We ran BEEF-vdW on RuNi2AgCu4 (space group R-3m) and found that its magnetic moment per atom is 0.2 μB per atom. When triclinic C18H10Cl2O2Se2 (space group P-1, triclinic) (at 2 gigapascals) is calculated with HSE06+D3, the calculated electronic band gap is 1.7 eV. When tetragonal Al2RhRu2Nb (space group P4mm, tetragonal) is calculated with PET-OMat-S (machine-learned potential), the cell volume per atom is 15 A^3/atom. When monoclinic Hf3S5Se (space group Cm, monoclinic) is calculated with HSE06+D3, the distance from hafnium to the closest atom in its first coordination shell is 2.521 Å and the d_max from Hf to its first coordination shell is 2.661 Å. When Mg2Hg2ZnSe5 (space group I-4m2) is calculated with PET-MAD-S 1.6 (machine-learned potential), the bulk modulus B is 49 GPa. We ran r²SCAN on tetragonal CoIrCeSi2 (space group I-4m2, tetragonal) (remark: doubtful) and found that its electronic density of states near the Fermi level (within about 0.2 eV) is 0.917 states/eV per atom. We ran r²SCAN on RhZn7 (space group Fm-3m) and found that its isotropic aggregate VP is 4.572 km/s, its S-wave velocity of the polycrystalline material is 2.191 km/s and its ΘD (elastic) is 305.9 K. We ran PBEsol on ZrPdAuPb (space group F-43m) (remark: without LO-TO splitting) and found that its ω_max(Γ) is 123 cm⁻¹.